According to DFT (PBEsol), Ba8Zn3Cd (No. 12) has a density of states within about 0.4 eV of the Fermi level of 1.002 states/eV per atom, a shear modulus (Hill average) of 10.69 GPa, a Young's modulus (Hill average) of 26.24 GPa, a highest zone-centre vibration of the computed cell of 103.0 cm⁻¹, an energy of mixing from Ba2Zn and Ba2Cd in the I4/mmm structure of 3.045 meV/atom and a Poisson's ratio (Hill average) of 0.228. According to r2SCAN meta-GGA, CeFe2P2 (No. 139) has a density of states within about 0.4 eV of the Fermi level of 1.017 states/eV per atom. At the optB86b-vdW level, ZrTiMoN3 (P312) shows a density of states within about 0.4 eV of the Fermi level of 0.434 states/eV per atom. According to DFT-LDA, Ti6HfNb2In3 (No. 65) (+2.4% (001) biaxial strain, out-of-plane dimension fixed) has a density of states within about 0.4 eV of the Fermi level of 1.280 states/eV per atom. According to GAM, MgTiAg4 (No. 65) has a density of states within about 0.4 eV of the Fermi level of 0.660 states/eV per atom. At the rVV10 level, WTiSe3Te (P3m1) (-3% biaxial strain in the (0001) plane) shows a density of states within about 0.4 eV of the Fermi level of 0.454 states/eV per atom, an energy relative to the unstrained cell of 18.65 meV/atom and a mean in-plane stress, positive in tension of -4.186 GPa. At the DFT-LDA level, Ni9Cu2Ag (No. 12) shows a density of states within about 0.4 eV of the Fermi level of 1.394 states/eV per atom, a spin polarisation near the Fermi level of -50.43 % and a largest spin moment on one atom of 0.623 μB. According to DFT-LDA, CoNiTe4 (No. 10) has a density of states within about 0.4 eV of the Fermi level of 0.523 states/eV per atom. According to DFT (PBEsol), Ta5MoN6 (P-62m) has a density of states within about 0.4 eV of the Fermi level of 0.251 states/eV per atom, a shear modulus (Hill average) of 243.3 GPa, a Young's modulus (Hill average) of 597.1 GPa, an elastic constant C11 of 672.9 GPa, an elastic constant C12 of 197.2 GPa and an elastic constant C13 of 179.9 GPa. According to r2SCAN meta-GGA, Ti3Co2IrAl6 (No. 65) has a density of states within about 0.4 eV of the Fermi level of 0.638 states/eV per atom, a highest zone-centre vibration of the computed cell of 383.6 cm⁻¹ and an energy of mixing from TiCoAl2 and TiIrAl2 in the P4/mmm structure of 0.272 meV/atom. According to SOGGA, FeIr2Rh2 (No. 8) (remark: not the ground state) has a density of states within about 0.4 eV of the Fermi level of 1.107 states/eV per atom, a spin polarisation near the Fermi level of 2.73 %, a largest spin moment on one atom of 2.486 μB and an energy of mixing from FeIr4 and FeRh4 in the I4/m structure of -15.46 meV/atom. At the AM05 level, Sr2Au2InAg (P1) shows a density of states within about 0.4 eV of the Fermi level of 0.509 states/eV per atom and an energy of mixing from SrAuAg and SrAuIn in the C2/m structure of 10.28 meV/atom. At the rVV10 level, TaNbSe (No. 129) shows a density of states within about 0.4 eV of the Fermi level of 0.626 states/eV per atom, a highest zone-centre vibration of the computed cell of 227.6 cm⁻¹ and an energy of mixing from Ta2Se and Nb2Se in the P4/nmm structure of -36.35 meV/atom. According to WC, Ti3Sn (No. 221) has a density of states within about 0.4 eV of the Fermi level of 1.516 states/eV per atom. At the r2SCAN meta-GGA level, CuAu-I-type IrMn (under +5.4% shear between [110] and [001]) shows a density of states within about 0.4 eV of the Fermi level of 1.107 states/eV per atom, a highest zone-centre vibration of the computed cell of 267.6 cm⁻¹, a largest spin moment on one atom of 3.437 μB, an energy relative to the unstrained cell of 19.38 meV/atom and a shear stress of 8.337 GPa. According to optB86b-vdW, Ca5NbO6 (No. 12) has a density of states within about 0.4 eV of the Fermi level of 0.482 states/eV per atom. At the r2SCAN meta-GGA level, Y2FeNi (P4/mmm) shows a density of states within about 0.4 eV of the Fermi level of 0.866 states/eV per atom, a spin polarisation near the Fermi level of -28.69 %, a highest zone-centre vibration of the computed cell of 192.2 cm⁻¹ and a largest spin moment on one atom of 2.591 μB. According to r2SCAN meta-GGA, MgCdRh2Ge (No. 8) has a density of states within about 0.4 eV of the Fermi level of 0.408 states/eV per atom, a highest zone-centre vibration of the computed cell of 321.4 cm⁻¹ and an energy of mixing from Mg2Rh2Ge and Cd2Rh2Ge in the Immm structure of -1.609 meV/atom. At the DFT-LDA level, Ca2RuPt3 (No. 166) shows a density of states within about 0.4 eV of the Fermi level of 0.814 states/eV per atom. According to r2SCAN meta-GGA, Ag2Sb2O7 (No. 12) has a density of states within about 0.4 eV of the Fermi level of 0.301 states/eV per atom. At the optB88-vdW level, LaNi2As2 (No. 69) shows a density of states within about 0.4 eV of the Fermi level of 0.585 states/eV per atom. According to r2SCAN meta-GGA, Ti3Co6NiPt2 (No. 12) (remark: doubtful) has a density of states within about 0.4 eV of the Fermi level of 0.524 states/eV per atom, a spin polarisation near the Fermi level of -82.34 %, a highest zone-centre vibration of the computed cell of 292.2 cm⁻¹, a largest spin moment on one atom of 1.420 μB and an energy of mixing from TiCo2Pt and TiCo2Ni in the P4/mmm structure of 10.21 meV/atom. According to SCAN+rVV10, Mo6RuAlC4 (P-6m2) (on the lattice of Ti6RuAlC4) has a density of states within about 0.4 eV of the Fermi level of 0.636 states/eV per atom. At the rSCAN level, NbAg2 (No. 191) shows a density of states within about 0.4 eV of the Fermi level of 0.364 states/eV per atom. At the r2SCAN meta-GGA level, W2Mo2Si7Ge (No. 107) (under 4.5 GPa) shows a density of states within about 0.4 eV of the Fermi level of 0.102 states/eV per atom. At the DFT (PBEsol) level, LaYSbBi (No. 8) shows a density of states within about 0.4 eV of the Fermi level of 0.193 states/eV per atom. According to HSE06 hybrid DFT, Nb2Ru (No. 69) has a density of states within about 0.4 eV of the Fermi level of 0.613 states/eV per atom. According to HSE06 hybrid DFT, 2H-metallic silver has a density of states within about 0.4 eV of the Fermi level of 0.258 states/eV per atom and a highest zone-centre vibration of the computed cell of 160.1 cm⁻¹. According to HISS, Hf2Zr4Ga3O3 (No. 1) has a density of states within about 0.4 eV of the Fermi level of 0.467 states/eV per atom and an energy of mixing from Hf2GaO and Zr2GaO in the R3m structure of -2.117 meV/atom. According to r2SCAN meta-GGA, Ba8Ni3Pt (No. 166) has a density of states within about 0.4 eV of the Fermi level of 0.644 states/eV per atom, a highest zone-centre vibration of the computed cell of 108.7 cm⁻¹ and an energy of mixing from Ba2Pt and Ba2Ni in the R-3m structure of 2.518 meV/atom. According to DFT (PBEsol), Pb2SiGe2C (No. 156) has a density of states within about 0.4 eV of the Fermi level of 0.204 states/eV per atom, a shear modulus (Hill average) of 27.84 GPa, a Young's modulus (Hill average) of 72.48 GPa, an elastic constant C11 of 101.3 GPa, an elastic constant C12 of 40.43 GPa and an elastic constant C13 of 38.18 GPa. At the DFT (PBEsol) level, Ag3AuAl (No. 8) shows a density of states within about 0.4 eV of the Fermi level of 0.278 states/eV per atom, a highest zone-centre vibration of the computed cell of 270.7 cm⁻¹ and an energy of mixing from Au4Al and Ag4Al in the I4/m structure of -24.09 meV/atom.